Calculated properties

Cs3AsO4 in P63 by DFT (PBEsol) (remark: doubtful) -> directionally averaged hole effective mass (harmonic mean) 4.917 m_0